First-principles data

At the r²SCAN with half a core hole level, an O atom (neighbours Zn at 1.85 Å (which has 4 O), Zn at 1.92 Å (4 O), In at 2.08 Å (6 O)) in a-InGaZnO$_{4}$ (cooling rate 270 K/ps) (sample 2, generated by quenching, no defect introduced, smeared by 1 eV, energy axis anchored to the peak position measured for ZnO) (remark: not checked against measurements; a learned potential made the glass) shows an O K-edge XANES peak height (absolute cross section, peak 1 of 5) of 0.86 Mb, an oxygen K-edge photoabsorption cross section at peak 2 of 5 of 0.87 Mb, a photoabsorption cross-section σ at the 3rd of 5 O K-edge peaks of 0.92 Mb, a maximum cross-section of the 4th of 5 peaks in the O K-edge absorption spectrum of 0.55 Mb and a maximum cross-section of the 5th of 5 peaks in the O K-edge absorption spectrum of 0.60 Mb.